DFT results

Al4Ti2Zr [I4/mmm, No. 139] | r2SCAN | average QTAIM charge of Zr 1.27 e | average QTAIM charge of Ti 0.87 e | average QTAIM charge of Al -0.75 e
Cu2GeSe4 [I-42m] | r2SCAN | average QTAIM charge of Cu 0.48 e | average QTAIM charge of Ge 0.96 e | average QTAIM charge of Se -0.48 e
AgGa5 [Cmmm, No. 65] | r2SCAN | average QTAIM charge of Ag -0.22 e | average QTAIM charge of Ga 0.04 e
Cl8Rb2TlU [P2/m, No. 10] | r²SCAN+U | average QTAIM charge of Rb 0.88 e | average QTAIM charge of Tl 0.79 e | average QTAIM charge of U 2.54 e | average QTAIM charge of Cl -0.64 e
Pd7Sc3Si4 [C2/m, No. 12] | r2SCAN | average QTAIM charge of Sc 1.66 e | average QTAIM charge of Pd -0.83 e | average QTAIM charge of Si 0.21 e
O6RaTeTi [P-31c, No. 163] | r2SCAN | average QTAIM charge of Ra 1.75 e | average QTAIM charge of Ti 2.35 e | average QTAIM charge of Te 3.42 e | average QTAIM charge of O -1.25 e
Li2Mg2NiIrSn2 [P-4m2] | r2SCAN | average QTAIM charge of Li 0.84 e | average QTAIM charge of Mg 1.56 e | average QTAIM charge of Ni -1.26 e | average QTAIM charge of Ir -2.39 e | average QTAIM charge of Sn -0.58 e
Fe2Mo3NaO12 [P-1, No. 2] | r²SCAN+U | average QTAIM charge of Na 0.90 e | average QTAIM charge of Fe 1.82 e | average QTAIM charge of Mo 2.78 e | average QTAIM charge of O -1.07 e
IrNi7Zn4 [P-1, No. 2] | r2SCAN | average QTAIM charge of Ni -0.07 e | average QTAIM charge of Ir -0.63 e | average QTAIM charge of Zn 0.29 e
H3ILi4O3 [P2_1/m, No. 11] | r2SCAN | average QTAIM charge of Li 0.89 e | average QTAIM charge of O -1.46 e | average QTAIM charge of H 0.55 e | average QTAIM charge of I -0.83 e
Np2Se6Tl3Y [C2/m, No. 12] | r²SCAN+rVV10 | average QTAIM charge of Tl 0.56 e | average QTAIM charge of Y 1.94 e | average QTAIM charge of Np 1.78 e | average QTAIM charge of Se -1.20 e
CuO9P3 [Cc, No. 9] | r2SCAN | average QTAIM charge of Cu 1.67 e | average QTAIM charge of P 3.90 e | average QTAIM charge of O -1.49 e
Sc3In2Ga [P4/mmm] | r2SCAN | average QTAIM charge of Sc 1.29 e | average QTAIM charge of In -1.20 e | average QTAIM charge of Ga -1.47 e
CaGaLa [P6_3/mmc, No. 194] | r2SCAN | average QTAIM charge of Ca 1.18 e | average QTAIM charge of La 1.03 e | average QTAIM charge of Ga -2.21 e
Ir5Ni2Ru2 [P-1, No. 2] | r2SCAN | average QTAIM charge of Ni 0.25 e | average QTAIM charge of Ru 0.23 e | average QTAIM charge of Ir -0.19 e
Mg6SiO8 [Fm-3m] | r2SCAN | average QTAIM charge of Mg 1.75 e | average QTAIM charge of Si 3.29 e | average QTAIM charge of O -1.72 e
GdCuSb2 [P4/nmm] | r2SCAN | average QTAIM charge of Gd 1.55 e | average QTAIM charge of Cu -0.10 e | average QTAIM charge of Sb -0.73 e
AgRu(PO4)2 [C2/m] | r2SCAN | average QTAIM charge of Ag 0.99 e | average QTAIM charge of Ru 2.16 e | average QTAIM charge of P 3.87 e | average QTAIM charge of O -1.36 e
Co2Ga7Sc3 [P2/m, No. 10] | r2SCAN | average QTAIM charge of Sc 1.55 e | average QTAIM charge of Co -0.83 e | average QTAIM charge of Ga -0.43 e
La3PTe2 [P-3m1] | r²SCAN+rVV10 | average QTAIM charge of La 1.56 e | average QTAIM charge of P -1.88 e | average QTAIM charge of Te -1.40 e
Si4U2W3 [P2_1/c, No. 14] | r2SCAN | average QTAIM charge of U 1.24 e | average QTAIM charge of W 0.20 e | average QTAIM charge of Si -0.77 e
AlNiTa [Imma, No. 74] | r2SCAN | average QTAIM charge of Ta 0.58 e | average QTAIM charge of Ni -1.67 e
LaMgSn2 [P4/mmm] | r2SCAN | average QTAIM charge of La 1.21 e | average QTAIM charge of Mg 1.25 e | average QTAIM charge of Sn -1.23 e
Ra2TeS [R-3m] | r²SCAN+rVV10 | average QTAIM charge of Ra 1.47 e | average QTAIM charge of Te -1.43 e | average QTAIM charge of S -1.51 e